DFT results

Compound  Functional  Remark  Result
a-Nb0.68La0.32O2.18  r2SCAN+rVV10  a learned potential made the glass; this method failed its lab check; its conductivities tend to be low  κAF at 600 K 0.798 W/(m·K)
amorphous Si35Te65  r2SCAN+rVV10  a learned potential made the glass; this method failed its lab check; its conductivities tend to be low  κAF at 600 K 0.124 W/(m·K)
a-H-B-Si (36 at.% B and 27 at.% Si, balance H, 2.069 g/cm3)  r2SCAN+rVV10  a learned potential made the glass; this method failed its lab check; its conductivities tend to be low  κAF at 600 K 0.618 W/(m·K)
a-Ge0.14As0.16Se0.7  r2SCAN+rVV10  a learned potential made the glass; this method failed its lab check; its conductivities tend to be low  κAF at 100 K 0.129 W/(m·K); κAF at 150 K 0.136 W/(m·K); κAF at 200 K 0.140 W/(m·K); κAF at 250 K 0.142 W/(m·K); κAF at 400 K 0.144 W/(m·K); κAF at 500 K 0.144 W/(m·K)
a-Ti0.88Ta0.12O2.06  r2SCAN+rVV10  a learned potential made the glass; this method failed its lab check; its conductivities tend to be low  κAF at 100 K 0.469 W/(m·K); κAF at 150 K 0.697 W/(m·K); κAF at 200 K 0.866 W/(m·K); κAF at 250 K 0.989 W/(m·K); κAF at 400 K 1.19 W/(m·K); κAF at 500 K 1.26 W/(m·K)
a-Hf0.65Ta0.35O2.175  r2SCAN+rVV10  a learned potential made the glass; this method failed its lab check; its conductivities tend to be low  κAF at 100 K 0.400 W/(m·K); κAF at 150 K 0.549 W/(m·K); κAF at 200 K 0.665 W/(m·K); κAF at 250 K 0.752 W/(m·K); κAF at 400 K 0.900 W/(m·K); κAF at 500 K 0.947 W/(m·K)
a-Al0.38Hf0.36La0.26O1.68  r2SCAN+rVV10  a learned potential made the glass; this method failed its lab check; its conductivities tend to be low  κAF at 100 K 0.363 W/(m·K); κAF at 150 K 0.509 W/(m·K); κAF at 200 K 0.619 W/(m·K); κAF at 250 K 0.700 W/(m·K); κAF at 400 K 0.832 W/(m·K); κAF at 500 K 0.874 W/(m·K)
a-HfScOxNy (Hf:Sc = 65:35, O:N = 50:50)  r2SCAN+rVV10  a learned potential made the glass; this method failed its lab check; its conductivities tend to be low  κAF at 600 K 0.958 W/(m·K)
amorphous Nb47Bi24La15Zn14 oxide  r2SCAN+rVV10  a learned potential made the glass; this method failed its lab check; its conductivities tend to be low  κAF at 100 K 0.371 W/(m·K); κAF at 150 K 0.493 W/(m·K); κAF at 200 K 0.580 W/(m·K); κAF at 250 K 0.642 W/(m·K); κAF at 400 K 0.745 W/(m·K); κAF at 500 K 0.777 W/(m·K)
amorphous Si58Ca42 oxide  r2SCAN+rVV10  a learned potential made the glass; this method failed its lab check; its conductivities tend to be low  κAF at 100 K 0.461 W/(m·K); κAF at 150 K 0.619 W/(m·K); κAF at 200 K 0.720 W/(m·K); κAF at 250 K 0.789 W/(m·K); κAF at 400 K 0.906 W/(m·K); κAF at 500 K 0.947 W/(m·K)
a-Hf0.82La0.18O1.91  r2SCAN+rVV10  a learned potential made the glass; this method failed its lab check; its conductivities tend to be low  κAF at 100 K 0.406 W/(m·K); κAF at 150 K 0.552 W/(m·K); κAF at 200 K 0.663 W/(m·K); κAF at 250 K 0.742 W/(m·K); κAF at 400 K 0.868 W/(m·K); κAF at 500 K 0.906 W/(m·K)
a-Ti0.73Al0.27O1.865  r2SCAN+rVV10  a learned potential made the glass; this method failed its lab check; its conductivities tend to be low  κAF at 100 K 0.544 W/(m·K); κAF at 150 K 0.826 W/(m·K); κAF at 200 K 1.04 W/(m·K); κAF at 250 K 1.19 W/(m·K); κAF at 400 K 1.43 W/(m·K); κAF at 500 K 1.51 W/(m·K)
a-P0.05Se0.51S0.44  r2SCAN+rVV10  a learned potential made the glass; this method failed its lab check; its conductivities tend to be low  κAF at 100 K 0.118 W/(m·K); κAF at 150 K 0.123 W/(m·K); κAF at 200 K 0.125 W/(m·K); κAF at 250 K 0.126 W/(m·K); κAF at 400 K 0.127 W/(m·K); κAF at 500 K 0.128 W/(m·K)
a-Ta0.84Ba0.16O2.26  r2SCAN+rVV10  a learned potential made the glass; this method failed its lab check; its conductivities tend to be low  κAF at 100 K 0.320 W/(m·K); κAF at 150 K 0.420 W/(m·K); κAF at 200 K 0.492 W/(m·K); κAF at 250 K 0.544 W/(m·K); κAF at 400 K 0.634 W/(m·K); κAF at 500 K 0.664 W/(m·K)
amorphous Ge16As9P7Se68  r2SCAN+rVV10  a learned potential made the glass; this method failed its lab check; its conductivities tend to be low  κAF at 600 K 0.144 W/(m·K)
amorphous Zr80Mg12Sr8 oxynitride with 6% N  r2SCAN+rVV10  a learned potential made the glass; this method failed its lab check; its conductivities tend to be low  κAF at 600 K 1.15 W/(m·K)